Computed values

Within DFT-PBEsol, Cl incorporated on the O sublattice (next to 4 Gd) in Gd2Zr2O7 (gadolinium zirconate) (Fd-3m) (1 in 28) is found to have a net spin moment of the cell of 55 μB and a largest spin moment on one atom of 6.800 μB.
In incorporated on the Ge sublattice (site 1 of 3) in triclinic CaGe2O5 (1 in 8) was studied in DFT-PBEsol, where its net spin moment of the cell equals 1 μB and its largest spin moment on one atom equals 0.198 μB.